adsorbate-free Al(111), surface Al atom (bonded to 6 Al, and to Cl and Ta of the adsorbate; 0.3 Å above the adsorbate-free surface's top heavy atom) beside the adsorbed product of the step TaCl5 → TaCl4* + Cl*, adsorption density 0.91 nm⁻² by RPBE ΔSCF on r²SCAN+rVV10 geometries (remark: its lab check passed, but had no case like this; the product may have lower forms) -> core-level Al 2p3/2 binding energy (from the Fermi level, calibrated to one measured line) 73.18 eV, core-level Al 2p3/2 binding-energy shift (relative to the substrate's own line) 0.54 eV
α-Al2O3 (0001) (hydroxylated, bridging OH: 15.3 nm⁻²), surface Al atom (bonded to 5 O; 1.4 Å below the adsorbate-free surface's top heavy atom) beside intact adsorbed NbCl5, adsorption density 0.73 nm⁻² by r²SCAN ΔSCF on r²SCAN+rVV10 geometries (remark: its lab check passed, but had no case like this; its calibration, in a metal, may not carry over; a bond of the surface opens) -> core-level Al 2p3/2 binding energy (from the vacuum level of the adsorbate-free surface, calibrated to one measured line) 77.95 eV